Calculated properties

[r2SCAN+rVV10 with HSE06 band edges] cubic PbSe (100)/tetragonal RbN₃ (001) heterostructure: valence band discontinuity ΔEv (positive if higher in the film) = 2.65 eV
[r²SCAN] NiP on InAlAs2(001): interfacial energy σ = 1.14 J m⁻²
[r2SCAN+rVV10] face-centered cubic Au (100) on a zircon-type ZrSiO₄ (110) substrate: smallest cross-interface atomic separation = 2.37 Å, potential step due to the interface dipole = 0.37 eV
[r2SCAN+rVV10 with HSE06 band edges] Ru(0001) on LaGaO3(120) (orthorhombic perovskite structure) (remark: the interface didn't stay intact): n-type Schottky barrier height = 2.42 eV
[r2SCAN+rVV10] Pt (111) on Zr-ended orthorhombic perovskite-structured CaZrO₃ (010) (remark: this method failed a lab check: a work of adhesion's change between two substrates): work of separation = 1.61 J m⁻², adhesion work (no more than twice the surface energy of the metal) = 1.61 J m⁻², contact angle θ = 103 deg
[r2SCAN with HSE06 band edges] PtBi2 on 6H-SiC(0001) (remark: this method failed its lab check): n-type Schottky barrier height = 1.42 eV, p-type Schottky barrier height = 1.49 eV
[HSE] Y impurity at the Ti site of the Ti₅Si₃(101̄1)/Si(001) heterointerface, 1.69×10¹⁴ per cm² (remark: an idealized interface; the same calculation in r2SCAN failed its lab check): electron Schottky barrier height = 0.14 eV, p-type SBH = 1.01 eV
[r2SCAN+rVV10 with HSE06 band edges] Nb (110) on fluorite-structured CeO₂ (111): n-type Schottky barrier height = 0.67 eV